First-principles data

Compound & Symmetry & System & Theory & Result \\
\hline
MoAlO$_{2}$ & R$\bar{3}$m, no. 166 & at 4 GPa & rSCAN & electronic DOS in a window of about ±0.2 eV centered on the Fermi energy 0.252 states/eV per atom; average Fermi velocity 6.759 10⁵ m/s \\
Ti$_{5}$Al$_{3}$C & P6$_{3}$/mcm, no. 193 & - & PET-OMAD-S (machine-learned potential) & isotropic shear modulus μ (Hill approximation) 64.84 GPa; modulus of elasticity (Hill average) 162.1 GPa; elastic stiffness c11 212.4 GPa; elastic stiffness c12 55.19 GPa; elastic stiffness c13 75.92 GPa; elastic stiffness c33 142.5 GPa \\
ZrPtSe$_{2}$Te$_{2}$ & P$\bar{3}$m1, no. 164 & - & rev-vdW-DF2 & volume 24.8 Å³/atom \\
CdHgZn$_{2}$S$_{4}$ & Pm, no. 6 & on the lattice of CdHgZn2Se4 & DFT-PBEsol & θ$_{D}$ from the mean sound velocity 250.6 K \\